DFT results

crystal, symmetry, functional, result
K2TaH7, #15, r2SCAN, mean Bader basin volume (K) 19.5 Å³; mean Bader basin volume (Ta) 11.8 Å³; mean Bader basin volume (H) 8.9 Å³
ZrZn12, #139, r2SCAN, mean Bader basin volume (Zr) 16.6 Å³; mean Bader basin volume (Zn) 14.4 Å³